Simulation summary

We ran r²SCAN on Hg₆SeTe₅ [Pmm2] (remark: without LO-TO splitting) and found that its highest zone-center phonon frequency is 156 cm⁻¹.

We ran MACE-MPA-0 (machine-learned potential) on Zr₃Si₅ [P6̄2m] (remark: without LO-TO splitting) and found that its highest zone-center phonon frequency is 398 cm⁻¹.